First-principles data

compound	space group	case	theory	remark	result
TiWPt2Al4	Pmm2	neutral Pt-on-Al antisite (site 4 of 4), 32-atom cell	PBEsol	-	electronic density of states near the Fermi level (within about 0.4 eV) 0.633 states/eV per atom
CuPt7Zn	P312	-	r2SCAN	-	electronic density of states near the Fermi level (within about 0.4 eV) 0.793 states/eV per atom; Hill shear modulus 77.65 GPa; Hill-averaged Young's modulus 210.6 GPa; formation energy referenced to the P-31m phases of Pt7Cu2 and Pt7Zn2 -13.90 meV/atom; Poisson's ratio (Hill) 0.356; longitudinal wave velocity of the polycrystalline aggregate 4.308 km s⁻¹
body-centered cubic V	-	titanium at a substitutional site, dopant: Ti, 3.12%	HSE06	-	electronic density of states near the Fermi level (within about 0.4 eV) 1.273 states/eV per atom
Sc6PtSn2	P31m	neutral Pt interstitial, 27-atom cell	r2SCAN-L	-	electronic density of states near the Fermi level (within about 0.4 eV) 1.074 states/eV per atom
Co7Nb4Ti2	R3m	-	r2SCAN+rVV10	-	electronic density of states near the Fermi level (within about 0.4 eV) 1.064 states/eV per atom; spin polarization near the Fermi level -5.05 %; largest single-site spin moment (m_max) 1.821 Bohr magnetons
L10 AuCu	P4/mmm	silver-for-gold substitution, 1 of 16 replaced	r2SCAN+SOC	-	electronic density of states near the Fermi level (within about 0.4 eV) 0.270 states/eV per atom
MnSe	R-3m	antimony-for-selenium substitution (site 1 of 2), 1 of 12 replaced	LDA	not the ground state	electronic density of states near the Fermi level (within about 0.4 eV) 0.637 states/eV per atom; spin polarization near the Fermi level -10.55 %; total spin moment ms of the cell 49.71 Bohr magnetons; largest single-site spin moment (m_max) 4.244 Bohr magnetons
TiNi3Si8	C2/m	-	HSE06	-	electronic density of states near the Fermi level (within about 0.4 eV) 0.302 states/eV per atom
Mo2Se8TaW	Imm2	-	r2SCAN+D3(BJ)	-	electronic density of states near the Fermi level (within about 0.4 eV) 0.250 states/eV per atom
PdPt2	I4/mmm	gallium-for-platinum substitution, 1 of 18 replaced	HISS	-	electronic density of states near the Fermi level (within about 0.4 eV) 0.896 states/eV per atom
La2MgY	P4mm	tantalum-for-yttrium substitution, 1 of 8 replaced	HSE06	doubtful: the cells may differ in a second way, such as a distortion that only some of them made, so their differences needn't come from the stated change	electronic density of states near the Fermi level (within about 0.4 eV) 0.980 states/eV per atom
LaCu2O4	I41/a	neutral La vacancy, 28-atom cell	BEEF-vdW	-	electronic density of states near the Fermi level (within about 0.4 eV) 0.326 states/eV per atom; spin polarization near the Fermi level 9.36 %; total spin moment ms of the cell 0.757 Bohr magnetons; largest single-site spin moment (m_max) 0.080 Bohr magnetons
HfPd9Sn2	P4/mmm	neutral vacancy on the palladium sublattice (site 1 of 4), 24-atom simulation cell	PBEsol	-	electronic density of states near the Fermi level (within about 0.4 eV) 0.256 states/eV per atom
Ca2Ga2Sr	P4/mbm	-	PBEsol	-	electronic density of states near the Fermi level (within about 0.4 eV) 0.815 states/eV per atom
Ti8C5	R-3m	-	MS1	doubtful: the average over energy may be far from the value at the Fermi level itself, and can even change the other way	electronic density of states near the Fermi level (within about 0.4 eV) 0.460 states/eV per atom
BiCoLa2Zn	P4/mmm	neutral hydrogen at an interstitial site, 30-atom simulation cell	optPBE-vdW	-	electronic density of states near the Fermi level (within about 0.4 eV) 0.385 states/eV per atom
Rh3Sn2Y	P6mm	antimony-for-tin substitution, 1 of 12 replaced	HSE06	-	electronic density of states near the Fermi level (within about 0.4 eV) 0.231 states/eV per atom
La3GeN	C2/m	neutral La vacancy (13-fold site), 30-atom cell	r2SCAN	-	electronic density of states near the Fermi level (within about 0.4 eV) 0.620 states/eV per atom
Ag3Al5	P2/m	neutral vacancy on the silver sublattice (next to 6 Ag and 6 Al), 32-atom simulation cell	SCAN+rVV10	-	electronic density of states near the Fermi level (within about 0.4 eV) 0.301 states/eV per atom
Mo2S8WZr	P-6m2	chromium-for-molybdenum substitution, 1 of 6 replaced	rVV10	-	electronic density of states near the Fermi level (within about 0.4 eV) 0.165 states/eV per atom
NOTi6	P-31c	-	BEEF-vdW	-	electronic density of states near the Fermi level (within about 0.4 eV) 0.737 states/eV per atom
Au7CuIn2Sb2	Fmmm	zinc-for-gold substitution (6-fold site), 1 of 14 replaced	LDA	doubtful	electronic density of states near the Fermi level (within about 0.4 eV) 0.392 states/eV per atom
FePtPdNi5	P4/mmm	Co substituting for Ni (next to 4 Fe and 8 Ni), 1 in 20	r2SCAN	-	electronic density of states near the Fermi level (within about 0.4 eV) 0.902 states/eV per atom; spin polarization near the Fermi level -60.33 %; total spin moment ms of the cell 30.3 Bohr magnetons; largest single-site spin moment (m_max) 3.186 Bohr magnetons
S9SeTa2W3	R3m	-	rVV10	-	electronic density of states near the Fermi level (within about 0.4 eV) 0.288 states/eV per atom
MoP4TaW2	P3m1	boron-for-phosphorus substitution (next to 3 Mo and 3 W), 1 of 16 replaced	r2SCAN	-	electronic density of states near the Fermi level (within about 0.4 eV) 0.387 states/eV per atom
CaSe6Sn4	Cmm2	-	rMS-RPBEl	-	electronic density of states near the Fermi level (within about 0.4 eV) 0.391 states/eV per atom
Sr2Pt3AgGe4	C222	In substituting for Ge (site 3 of 3), 1 in 12	HISS	-	electronic density of states near the Fermi level (within about 0.4 eV) 0.336 states/eV per atom
Cu2SnTe3	Cm	I substituting for Te (next to 3 Cu and 1 Sn), 1 in 15	LDA	-	electronic density of states near the Fermi level (within about 0.4 eV) 0.286 states/eV per atom
Ag3Pd13	Amm2	-	AM05	-	electronic density of states near the Fermi level (within about 0.4 eV) 1.453 states/eV per atom
TiMo2RuN4	P-3m1	B substituting for N (next to 3 Mo and 3 Ru), 1 in 16	rev-vdW-DF2	-	electronic density of states near the Fermi level (within about 0.4 eV) 0.573 states/eV per atom
IrO4Ti	I4_1md	-	HSE06	-	electronic density of states near the Fermi level (within about 0.4 eV) 0.288 states/eV per atom
Heusler Co2FeSi	-	niobium-for-iron substitution, 1 of 8 replaced	LDA	-	electronic density of states near the Fermi level (within about 0.4 eV) 1.194 states/eV per atom; total spin moment ms of the cell 35.52 Bohr magnetons; largest single-site spin moment (m_max) 2.574 Bohr magnetons